According to HSE12s, a NbMo₃(110) slab [Fm3̄m] (6.7 Å thick film) has a DOS within ~0.2 eV of EF of 0.931 states/eV per atom.

According to PBEsol, a PdAuSb₂(101̄0) slab [P3̄m1] (11.1 Å thick film) (remark: doubtful) has a DOS within ~0.2 eV of EF of 0.483 states/eV per atom.

According to PBEsol, a (100)-oriented film of Ag₈Cu (≈9-Å-thick layer, film plane {731} in the underlying cubic frame, outermost Ag exchanged for Zn) has a DOS within ~0.2 eV of EF of 0.282 states/eV per atom.

According to HSE06, CaMg2Cu4 [I4/mmm] has a DOS within ~0.2 eV of EF of 0.282 states/eV per atom.

At the rev-vdW-DF2 level, Ag2CuSbSe4 [I-42m] shows a DOS within ~0.2 eV of EF of 0.282 states/eV per atom.

At the PBEsol level, the (110) surface of Zr8N2O3 [C2/m] (16.4 Å film) shows a DOS within ~0.2 eV of EF of 0.673 states/eV per atom.

According to HSE06, the (010) surface of Au6Sn3Bi [Cmc21] (10.8 Å film) (remark: doubtful) has a DOS within ~0.2 eV of EF of 0.246 states/eV per atom.

At the PBEsol level, the (11-20) surface of Rh2Sn3 [P63/mmc] (6.3 Å film) shows a DOS within ~0.2 eV of EF of 0.655 states/eV per atom.